## AlN (aluminum nitride), Zn substituting for Al complexed with C substituting for N, charge -1, spin 1/2, about C3v symmetry, nucleus: Al with 4 N at 1.85 to 1.90 Å, 3.74 Å from the atom with the most spin, mean of 6 alike
r²SCAN on HSE06 geometries results
quadrupole coupling eQVzz/h of ²⁷Al: -3.81 MHz
net spin on the atom (in its Voronoi cell): -0.001 electrons

## alpha-Al2O3, Ag substituting for Al, charge 0, spin 1, about C3 symmetry, nucleus: Al with 6 O at 1.82 to 1.99 Å, 3.25 Å from the atom with the most spin, mean of 3 alike
DD-PBE0 on HSE06 geometries results
remark: the sign means little, as η is near 1
quadrupole coupling eQVzz/h of ²⁷Al: -3.01 MHz